Computed values

Formula & Method & Remark & Rate per path of hopping in the easiest direction (25 °C) [s⁻¹] & Rate per path of hopping in the easiest direction (100 °C) [s⁻¹] & Rate per path of hopping in the easiest direction (250 °C) [s⁻¹] & Rate per path of hopping in the easiest direction (400 °C) [s⁻¹] \\
\hline
Rh adatom on Ta(110) & transition-state theory on PBEsol with r2SCAN+rVV10's prefactor & the same calculation in r2SCAN+rVV10 missed its lab check on barriers & 37 & 5000 & 1.4e+06 & 3e+07 \\